Computed values

GGA-PBEsol predicts that Zn3Mg4O7 in R3m (-4.5% biaxial strain parallel to (11-20)) has an orientationally averaged effective hole mass (harmonic average) of 1.191 m₀, a total energy per atom referenced to zero strain of 46.16 meV/atom and a mean in-plane stress σ∥ (positive = tensile) of -17.94 GPa.
r2SCAN+D3(BJ) gives SnTeS4 in P-1 an orientationally averaged effective hole mass (harmonic average) of 0.998 m₀.
r2SCAN+D3(BJ) predicts that As4Se2S3 in C2/c (under uniaxial strain of -3.6% in the [100] direction, other dimensions fixed) has an orientationally averaged effective hole mass (harmonic average) of 0.373 m₀, a median energy of optical transitions of 3.907 eV, a total energy per atom referenced to zero strain of 7.925 meV/atom and an applied uniaxial stress (σ > 0 for tension) of -2.867 GPa.
TASK predicts that Mg8SeTe7 in Fmm2 (+0.75% biaxial strain parallel to (100)) has an orientationally averaged effective hole mass (harmonic average) of 0.778 m₀.
GGA-PBEsol predicts that AgCa2LiP2 in P-6m2 has an orientationally averaged effective hole mass (harmonic average) of 0.137 m₀, a GH of 40.72 GPa, a Young's modulus (Voigt–Reuss–Hill average) of 100.2 GPa, a c11 of 143.9 GPa and a c12 of 52.58 GPa.
SCC-DFTB+LJ (tight binding) predicts that C4H6 in C2/m (-0.75% biaxial strain parallel to (001)) has an orientationally averaged effective hole mass (harmonic average) of 2.094 m₀.
GLLB-SC gives B2 BaS (remark: doubtful) an orientationally averaged effective hole mass (harmonic average) of 0.539 m₀.
GGA-PBEsol gives Tl2SeCl4Br2 in I4/mmm an orientationally averaged effective hole mass (harmonic average) of 1.268 m₀.
r2SCAN+D3(BJ) gives CO in Pnma (at 2 GPa) (remark: doubtful) an orientationally averaged effective hole mass (harmonic average) of 3.614 m₀.
GGA-PBEsol predicts that AgCaTeF in P4/nmm (remark: doubtful) has an orientationally averaged effective hole mass (harmonic average) of 0.414 m₀.
rMS-RPBEl predicts that HgNa2SiSe3Te in Cm has an orientationally averaged effective hole mass (harmonic average) of 0.884 m₀.
GGA-PBEsol predicts that PbTlI3 in Cmcm (+2.4% biaxial strain parallel to (001)) has an orientationally averaged effective hole mass (harmonic average) of 0.713 m₀, a total energy per atom referenced to zero strain of 4.259 meV/atom and a mean in-plane stress σ∥ (positive = tensile) of 0.692 GPa.
GGA-PBEsol gives Mg4Cd4Se7Te in Pmm2 (remark: doubtful) an orientationally averaged effective hole mass (harmonic average) of 0.380 m₀.
r2SCAN meta-GGA predicts that Zn4SSe3 in Amm2 (-1% uniaxial strain along [010]) has an orientationally averaged effective hole mass (harmonic average) of 0.307 m₀, a total energy per atom referenced to zero strain of 0.672 meV/atom and an applied uniaxial stress (σ > 0 for tension) of -0.917 GPa.
WC predicts that NbBiO4 in Cmc21 has an orientationally averaged effective hole mass (harmonic average) of 1.443 m₀.
GLLB-SC predicts that GeClBr in C2/m has an orientationally averaged effective hole mass (harmonic average) of 1.959 m₀.
OFR2 gives C12H18Cd2Cl4N6Se2 in P-1 (remark: doubtful) an orientationally averaged effective hole mass (harmonic average) of 3.203 m₀.
MGGAC predicts that CS2 in P42/mnm (remark: doubtful) has an orientationally averaged effective hole mass (harmonic average) of 1.212 m₀.
GGA-PBEsol gives SnCaCl6 in P312 (remark: doubtful) an orientationally averaged effective hole mass (harmonic average) of 4.264 m₀.
HSE06+D3 predicts that C2H9N4O4As in Cc (on the lattice of C2H9N4O4P) (remark: doubtful) has an orientationally averaged effective hole mass (harmonic average) of 4.054 m₀.
GGA-PBEsol predicts that CdNa2GeS4 in Pmn21 (remark: doubtful) has an orientationally averaged effective hole mass (harmonic average) of 1.490 m₀.
r2SCAN meta-GGA gives HfGeO4 in I-4m2 an orientationally averaged effective hole mass (harmonic average) of 3.414 m₀.
GGA-PBEsol gives AlRbP in C2/m (uniaxial [010] strain of +1.6%) an orientationally averaged effective hole mass (harmonic average) of 0.445 m₀, a total energy per atom referenced to zero strain of 1.156 meV/atom and an applied uniaxial stress (σ > 0 for tension) of 0.966 GPa.
GGA-PBEsol predicts that Al4InBN6 in Cm (remark: doubtful) has an orientationally averaged effective hole mass (harmonic average) of 0.727 m₀.
r2SCAN+D3(BJ) predicts that Bi6Se4S2Te3 in C2/m has an orientationally averaged effective hole mass (harmonic average) of 0.398 m₀ and a ΔE relative to the Cm configuration of 0.170 meV/atom.
PBEsol+D3(BJ) gives La2STeH2 in P-3m1 (uniaxial [1-100] strain of +2%) (remark: doubtful) an orientationally averaged effective hole mass (harmonic average) of 0.627 m₀.
mTASK gives monoclinic benzene (C6H6) (-1.5% biaxial strain parallel to (001)) (remark: doubtful) an orientationally averaged effective hole mass (harmonic average) of 3.045 m₀.
BLYP predicts that NaBiTi2O6 in Cmm2 (on the lattice of NaBiSn2O6) has an orientationally averaged effective hole mass (harmonic average) of 1.940 m₀.
GGA-PBEsol predicts that Cs2SrTe2 in Ibam has an orientationally averaged effective hole mass (harmonic average) of 0.944 m₀.
DFT-LDA gives C19Cr2Fe3O19Sb2 in P-1 (-3% uniaxial strain along [010], other dimensions held) (remark: doubtful) an orientationally averaged effective hole mass (harmonic average) of 3.889 m₀.
r2SCAN+rVV10 gives C7H10Se5 in P1 (remark: doubtful) an orientationally averaged effective hole mass (harmonic average) of 2.035 m₀.
r2SCAN-L gives InAg2LiCl6 in R3 (in the unit cell of LiAg2BiCl6) (remark: doubtful) an orientationally averaged effective hole mass (harmonic average) of 2.961 m₀.